{"formula": "orthorhombic ordered Zn0.25Hg0.75S0.25Se0.25Te0.5", "sg": "Fmm2, #42", "xc": "DFT (r2SCAN)", "formation energy from the elements [eV/atom]": -0.31}
{"formula": "hexagonal ScCu3Ga2", "sg": "P63/mmc, #194", "xc": "MACE-MPA-0 (machine-learned potential)", "formation energy from the elements [eV/atom]": -0.31}